Computed values

formula & symmetry & case & method & remark & result \\
\hline
FePdSi2 & P21 & (001) surface, 14.0 Å film & GGA-PBE & doubtful & work function 4.6 eV \\
Sn2SiGeO8 & Immm & - & SevenNet-0 (machine-learned potential) & - & shear modulus (Hill average) 107.0 GPa; Young's modulus (Hill average) 275.2 GPa; highest zone-centre vibration of the computed cell 786.8 cm⁻¹; energy of mixing from SnSiO4 and SnGeO4 in the Cmmm structure 4.600 meV/atom; Poisson's ratio (Hill average) 0.286; longitudinal speed of sound in a polycrystal 7.695 km/s \\
Pb$_{2}$SSe(11-20) & R-3m, #166 & film thickness 6.5 Å & DFT-LDA & - & work function 4.4 eV \\
luzonite-type Ga$_{3}$InP$_{4}$ & - & - & GFN1-xTB (tight binding) & - & transverse speed of sound in a polycrystal 2.958 km/s; elastic Debye temperature 344.8 K \\